DFT results

## N-doped monoclinic Hf₀.₅Zr₀.₅O₂ (P21/c) with N on 3.12% of anion sites and charge-compensating vacancies on 1.56% of O sites, in-plane lattice fixed to the polar phase's (111) plane at +2% biaxial strain, most stable orientation of this phase, one Hf₁₆Zr₁₆O₆₁N₂ special quasirandom structure
r²SCAN+rVV10 results
effective coordination number of Hf: 6.6
mean bond distance of Hf to its bonded neighbours: 2.123 Å
effective coordination number of Zr: 6.6
mean bond distance of Zr to its bonded neighbours: 2.140 Å
effective coordination number of O: 3.4
mean bond distance of O to its bonded neighbours: 2.129 Å

## N,F-codoped monoclinic Hf₀.₅Zr₀.₅O₂ (P21/c) with N on 3.12% and F on 3.12% of anion sites, zero stress, one Hf₁₆Zr₁₆O₆₀N₂F₂ special quasirandom structure (SQS)
r²SCAN+rVV10 results
effective coordination number of Hf: 6.7
mean bond distance of Hf to its bonded neighbours: 2.129 Å
effective coordination number of Zr: 6.7
mean bond distance of Zr to its bonded neighbours: 2.144 Å
effective coordination number of O: 3.4
mean bond distance of O to its bonded neighbours: 2.135 Å

## tetragonal Hf₀.₅Zr₀.₅O₂:S (P42/nmc), 1.56% anion-site substitution, zero stress, one Hf₁₆Zr₁₆O₆₃S special quasirandom structure (SQS)
r²SCAN+rVV10 results
effective coordination number of Hf: 6.4
mean bond distance of Hf to its bonded neighbours: 2.132 Å
effective coordination number of Zr: 6.2
mean bond distance of Zr to its bonded neighbours: 2.139 Å
effective coordination number of O: 3.2
mean bond distance of O to its bonded neighbours: 2.135 Å